[rev-vdW-DF2] dissociation of adsorbed RuF5 into adsorbed RuF4 and F on the H-covered, Al-terminated RuAl(100) surface (14.9 H nm⁻²), 1.07 nm² cell (remark: the layer rearranges into a higher form than its reference, and a lower one may exist): Ru-F distance in the transition state (breaking bond) = 2.76 Å, magnitude of the transition state's imaginary frequency (rigid slab) = 37 cm-1, net Bader charge on the adsorbate in the transition state = -3.29 e, zero-point correction to the forward barrier = -0.05 eV
[rev-vdW-DF2] the reaction RuOF4* → RuOF3* + F* on Ru(0001) precovered with 5.9 CH3 per nm², 1.02 nm² cell (remark: the saddle has no imaginary mode on a rigid slab): Ru-F distance in the transition state (breaking bond) = 2.89 Å, net Bader charge on the adsorbate in the transition state = -2.03 e, zero-point correction to the forward barrier = -0.03 eV